Computed values

Calculations on CC(C)O adsorbed on Mo(321) with rev-vdW-DF2 yield a nearest-neighbour C_ads–Mo_surf distance of 2.10 Å, a nearest-neighbour O_ads–Mo_surf distance of 2.13 Å, an intra-adsorbate C–C bond length of 1.45 Å and an intra-adsorbate C–O bond length of 1.40 Å.